Calculated properties

At the PBEsol+SOC level, Mn2Co4SiGe [P4/mmm] shows a magnetic moment of 1.25 μB/atom.